First-principles data

We ran r2SCAN+U on K$_2$ScNp$_3$O$_{12}$ (C2/m) and found that its mean Bader charge (K) is 0.93 e, its mean Bader charge (Sc) is 2.16 e, its mean Bader charge (Np) is 2.91 e and its mean Bader charge (O) is -1.06 e.

We ran GW (G₀W₀@r2SCAN) on LaAuO$_3$ (Pbcm) and found that its theoretical band gap is 3.69 eV.

When Mg$_4$RhGe (C2/c) is calculated with r2SCAN meta-GGA, the mean Bader basin volume (Mg) is 8.4 Å³, the mean Bader basin volume (Rh) is 40.9 Å³ and the mean Bader basin volume (Ge) is 49.1 Å³.

When ZrNF (R-3m) is calculated with r2SCAN meta-GGA, the mean Bader charge (Zr) is 2.51 e, the mean Bader charge (N) is -1.67 e and the mean Bader charge (F) is -0.83 e.